With r2SCAN+rVV10, we obtain for the band of the bend of SiH bonded to three Si (2 modes per cell) at the reacting site after the step NH3(g) → NH2* + H* (at the two atoms of one dimer (bare Si and bare Si)) on (2×1) reconstruction of clean Si(001) (2.4 nm² cell) (remark: not checked against measurements; the product may have lower forms) an out-of-plane IR intensity per cell of 0.4 km/mol.

Calculations on the band of the O-H stretch of weakly hydrogen-bonded OH bonded to Si (the higher in wavenumber of 2 such; 2 modes per cell) at the reacting site before the step O-H* + SiMe3(NC4H8) → O-SiMe2(NC4H8)* + CH4 on α-cristobalite SiO$_2$(101) surface with 4.9 single silanol groups per nm² (1.6 nm² cell) with PBEsol (remark: not checked against measurements; rough, from few k-points) yield a total in-plane IR intensity per cell (both components added) of 790 km/mol.

Calculations on the band of the C-H stretch of CH2 bonded to C and three Ru (the higher in wavenumber of 2 such; one mode per cell) at the reacting site after the step ZnEt* → Zn* + Et* (earlier: ZnEt2 dissociates at its bond to Et) on clean (0001) surface of ruthenium (1.0 nm² cell) with rev-vdW-DF2 (remark: not checked against measurements; the product may have lower forms) yield an out-of-plane IR intensity per cell of 0.7 km/mol.

With PBEsol, we obtain for the band of the antisymmetric deformation of CH3 bonded to Si (6 modes per cell) at the reacting site after the step N-H* + SiMe3(NMe2) → N-SiMe3* + HNMe2 on β-Si$_3$N$_4$(10$\bar{1}$0) (NH$_2$: 4.5 nm⁻², NH: 4.5 nm⁻²) (1.3 nm² cell) (remark: not checked against measurements; the product may have lower forms) an out-of-plane IR intensity per cell of 6.7 km/mol.

Calculations on the band of the bend of OH bonded to Hf (one mode per cell) at the reacting site before the step O-H* + Si2Cl6 → O-Si(SiCl3)Cl2* + HCl (SiCl3 = trichlorosilyl) on hydroxylated monoclinic HfO2(-111), with 2.3 terminal OH and 2.3 bridging OH per nm² (1.3 nm² cell) with r2SCAN+rVV10 (remark: not checked against measurements) yield an out-of-plane IR intensity per cell of 23 km/mol.

Calculations on the band of the antisymmetric C-H stretch of CH3 bonded to Ga (2 modes per cell) at the reacting site after the step AlMe2* → AlMe* + Me* (earlier: AlMe3 monomer dissociates at its bond to Me) on a-InGaZnO$_4$, bare surface (1.2 nm² cell) with r2SCAN+rVV10 (remark: not checked against measurements; one small patch, and a learned potential made the glass; the product may have lower forms) yield an out-of-plane IR intensity per cell of 1.4 km/mol.

Calculations on the band of the up-and-down vibration of H bonded to three Mo (mixed with the in-plane vibration of H bonded to three Mo; one mode per cell) at the reacting site before the step Et* + H* → C2H6 (earlier: C2H6 dissociates at a bond to H) on clean (110) surface of molybdenum (1.1 nm² cell) with r2SCAN+rVV10 (remark: not checked against measurements) yield an out-of-plane IR intensity per cell of 0.3 km/mol.